{"compound": "ZnO", "space_group": "P63mc", "system": "Sn on Zn's site at the threading mixed (a+c) dislocation, Burgers vector 1/3⟨11-23⟩, line along [0001], glide plane (1-100), lowest core structure found, one defect per 10.4 Å of line", "method": "r²SCAN", "remark": "this method missed its lab check in Si; may not be converged with the cell's size", "binding energy to the dislocation (positive if they attract, charge +2) [eV]": 1.22}
{"compound": "amorphous InGaZnO4 (cooled at 3 K/ps)", "system": "O atom (bonded to 1 In, 1 Ga and 2 Zn; 2.80 Å from the defect) at an O vacancy with one H 2.2 Å away (charge -1; as H on metal; the missing O was bonded to 1 In, 1 Ga and 2 Zn; the metals nearest to the vacant site are Ga at 1.7 Å, Zn at 1.8 Å, Zn at 2.3 Å, In at 2.4 Å and Zn at 2.9 Å)", "method": "LAK on r2SCAN geometries", "remark": "such values missed their lab check; a learned potential made the glass; metals trap two of the electrons, and in HSE06 such forms are almost never as stable as charge +1", "quadrupole coupling C_Q of ¹⁷O [MHz]": 2.10}
{"compound": "transition state of the gas-phase ligand exchange MoCp2Cl2 + AlCl3 → MoCpCl3 + AlCpCl2", "system": "step 1 of the 2-step triplet mechanism", "method": "ωB97X-D3(BJ)", "Mo-C distance (bond that the reaction breaks) [Å]": 2.30, "Mo-C Mayer bond order (bond that the reaction breaks)": 1.09, "Al-Cl distance (bond that the reaction breaks) [Å]": 2.12, "Al-Cl Mayer bond order (bond that the reaction breaks)": 1.09, "Mo-Cl distance (bond that the reaction forms) [Å]": 3.56, "Mo-Cl Mayer bond order (bond that the reaction forms)": 0.09}
{"compound": "surface-bound C2H6 on aluminum-terminated NiAl(100)", "method": "optB88-vdW//rev-vdW-DF2", "remark": "the same calculation in rev-vdW-DF2 missed its lab check on binding energies", "harmonic free energy of adsorption at 10 Pa (200 °C) [eV]": 0.68, "harmonic free energy of adsorption at 10 Pa (300 °C) [eV]": 0.85, "harmonic free energy of adsorption at 10 Pa (400 °C) [eV]": 1.03}
{"compound": "AlEt3 adsorbed on bare hexagonal La2O3(0001)", "system": "molecularly adsorbed at 0.83 per nm²", "method": "r2SCAN+rVV10", "remark": "not checked against measurements; counts from the monomer, though the vapour can be largely dimers", "adsorption energy (negative if bound) [eV]": -2.53}
{"compound": "MgAl2O4 spinel", "system": "Ti incorporated on the Al sublattice (TiAl), chemical potentials referenced to the elemental phases", "method": "HSE", "remark": "a hybrid suits this metal reservoir poorly; not checked against measurements", "formation energy with Fermi level in mid gap [eV]": 0.20, "most stable charge with Fermi level in mid gap [e]": 1, "formation energy with Fermi level at valence band top (charge +1) [eV]": -3.39, "formation energy with Fermi level at valence band top (charge 0) [eV]": 0.59, "formation energy with Fermi level at valence band top (charge -1) [eV]": 6.78}
{"compound": "GaP", "system": "Rh incorporated on the Ga sublattice (RhGa), total magnetic moment 3 μB for q = -1 and 2 μB for q = -2", "method": "r²SCAN", "remark": "this method missed its lab check", "transition level above valence band (-1/-2) [eV]": 1.51, "transition level below conduction band (-1/-2) [eV]": 0.34}
{"compound": "amorphous SiC:H with a hydrogen content of 42 at.% (simulation cell Si40C44H60)", "system": "reaction Si-CH3 + HBr → Si-Br + CH4 of one molecule with one Si-CH3 bond, attack at Si in 4-fold C coordination, breaking a typical 1.86 Å bond to C, which has 3 H and 1 Si nearest neighbors and bond angles of 107°, 113° and 114° with that bond", "method": "r2SCAN+rVV10", "remark": "the glass is a bond-switching model", "zero-point correction to the energy of the molecule beside the bond before it reacts (relative to the free gas and the empty glass) [eV]": 0.04, "zero-point correction to the reaction energy (from the free gas and the empty glass, with the by-product removed to the gas) [eV]": 0.08}